## 3R-InCuO<sub>2</sub>
r2SCAN results
ω<sub>max</sub>(Γ) of the simulation cell: 672.1 cm-1

## Ga<sub>5</sub>N<sub>4</sub>P [Imm2, no. 44]
PET-OMat-S (machine-learned potential) results
ω<sub>max</sub>(Γ) of the simulation cell: 612.2 cm-1

## La2GaAl2Sn [Amm2]
MACE-MPA-0 (machine-learned potential) results
ω<sub>max</sub>(Γ) of the simulation cell: 346.3 cm-1

## Ag<sub>3</sub>ScCl<sub>6</sub> [R-3, no. 148]
r2SCAN results
ω<sub>max</sub>(Γ) of the simulation cell: 287.1 cm-1

## FeNiPd7 [Fmm2]
r2SCAN results
remark: doubtful: the run may have ended in a false, metastable or unconverged electronic or spin state
ω<sub>max</sub>(Γ) of the simulation cell: 224.2 cm-1

## RbIO3 [R3m], on the lattice of KIO3
r2SCAN results
ω<sub>max</sub>(Γ) of the simulation cell: 797.0 cm-1

## Cu<sub>2</sub>AlGaI<sub>8</sub> [C2, no. 5]
HSE06 results
ω<sub>max</sub>(Γ) of the simulation cell: 339.2 cm-1

## TlCl [Cmcm, no. 63]
optPBE-vdW results
ω<sub>max</sub>(Γ) of the simulation cell: 111.8 cm-1